| compound | symmetry | method | result | lab value |
|---|---|---|---|---|
| InAlS3 | R3m | PBEsol on HSE06 bands+SOC | electron mobility at 300 K (mean over directions) 49.24 cm²/(V s); electron mobility at 300 K (in the basal plane) 60.58 cm²/(V s); electron mobility at 300 K (along c) 26.55 cm²/(V s); electron mobility at 300 K (in the strained plane, on average) 60.58 cm²/(V s); electron mobility at 300 K (normal to the strained plane) 26.55 cm²/(V s) | - |
| Pb2Cd2S3Se | R-3m | LAK | hole mass (harmonic mean over directions) 0.562 m_e | - |
| tetragonal AgO | - | r2SCAN | lattice constant a 6.828 Å; lattice constant c 9.225 Å; density 7.651 g/cm³; mean distance to the nearest neighbour 2.056 Å | a = 6.833, c = 9.122 Å (tetragonal, neutron powder diffraction); AgO (P21/c): density = 7.4 g/cm³ (pycnometer) |
| ScYPt2 | Amm2 | WC | density of states within about 0.2 eV of the Fermi level 0.736 states/eV per atom; mean Fermi velocity 4.112 10⁵ m/s | - |